RuAu₂F₈ (space group P1̄) by HSE06 → computed monolayer band gap 0.95 eV